First-principles data

GGA-PBEsol gives Rh(111) surface alloy with 25 at.% Ti in the outermost layer (remark: the added element's arrangement is assumed) a work function of 5.05 eV.
RPBE predicts that the pseudomorphic Ru_2ML/Ir(111) surface (remark: the added element's arrangement is assumed) has a work function of 4.68 eV.
r²SCAN+rVV10//rev-vdW-DF2 predicts that the Ni₂Al₃ (011̄1) surface (space group P3̄m1, no. 164) (outer planes as cut: Al/Ni/Al/Al at depths of 0.0/0.5/0.9/1.9 Å, axes: 4.0 × 4.0 × 4.9 Å) (remark: not checked against measurements) has a work function of 4.61 eV.
rev-vdW-DF2 predicts that the (10-12) surface of VSi2 (space group P6222) (outer planes as cut: Si2/Si/VSi/V at depths of 0.0/0.4/0.8/1.2 Å) (remark: not checked against measurements) has a work function of 4.91 eV. In the lab, VSi2 (P6222) shows a work function of 3.2 eV (298 K).
r²SCAN+rVV10//rev-vdW-DF2 predicts that the (102) facet of rhodium silicide (RhSi) (space group Pnma, no. 62) (outer planes as cut: Si/Rh/Si/RhSi at depths of 0.0/0.3/0.4/0.8 Å, axes: 5.6 × 3.1 × 6.4 Å) (remark: not checked against measurements) has a work function of 4.83 eV.
r²SCAN+rVV10 predicts that W(110) surface alloy with 25 at.% Zn in the outermost layer (remark: the added element's arrangement is assumed) has a work function of 4.83 eV.
RPBE//rev-vdW-DF2 predicts that the (201) facet of hafnium monosilicide (HfSi) (space group Pnma, no. 62) (outer planes as cut: Hf/HfSi/Si/Si at depths of 0.0/0.6/1.2/1.5 Å, axes: 6.9 × 3.8 × 5.2 Å) (remark: not checked against measurements) has a work function of 4.11 eV.
GGA-PBEsol predicts that the (3 2 -1) surface of tungsten disilicide (WSi₂) (C11b structure, unreconstructed, vicinal to (110), second lowest-energy edge termination in PBEsol at midway chemical potentials, whose least coordinated atom is Si with 5 neighbours, with 1 more Si atom per period than the crystal and its terraces would have) (remark: not checked against measurements) has a work function of 4.78 eV.